Simulation summary

Cs2F6FeNa [Fm-3m] | r2SCAN | Poisson's ratio (Hill average) 0.284 | longitudinal speed of sound in a polycrystal 3.934 km/s | transverse speed of sound in a polycrystal 2.160 km/s | elastic Debye temperature 281.3 K
IrNbPb [F-43m] | LDA | Poisson's ratio (Hill average) 0.353 | longitudinal speed of sound in a polycrystal 4.398 km/s | transverse speed of sound in a polycrystal 2.095 km/s | elastic Debye temperature 259.1 K